DFT results

* WCo3 in Pm-3n, No. 223, spins ferromagnetic: HSE06 hybrid DFT total magnetic moment per atom 0.72 μB/atom
* C30H10F6N2O4S2 in P21/c, No. 14: rVV10 (remark: without LO-TO splitting) ω_max(Γ) 3150 cm^-1
* AuCuBi2O2Se2 in P-4m2, No. 115: HSE06 hybrid DFT theoretical lowest direct band-gap energy E_dir 1.192 eV
* Cs2SnCl4I2 in I4/mmm: BEEF-vdW C33 12.50 GPa, C44 6.32 GPa, Voigt-Reuss-Hill Poisson ratio ν_VRH 0.284, longitudinal acoustic velocity (polycrystalline average) 2.135 km/s, transverse sound velocity vt of the polycrystalline aggregate 1.173 km/s, θD from the mean sound velocity 113.8 K
* Mn16PbGe in C2/m, No. 12: DFT-LDA (remark: doubtful: it includes the strain energy of another functional's geometry) ΔHf 0.12 eV/atom
* RuPtCu2Al2 in Fmm2, No. 42, on the lattice of RuCoCu2Al2: HSEsol theoretical band gap 0.00 eV
* CdCoOS in P4/nmm, No. 129: v2-sregTM near-Fermi-level density of states (DOS, window half-width ≈ 0.2 eV) 0.349 states/eV per atom, spin polarization around the Fermi energy -20.57 %, maximum site-projected spin moment 2.084 Bohr magnetons
* K2MnS2 in Ibam, +1.5% uniaxial strain along [100]: PBEsol+U theoretical band gap 1.94 eV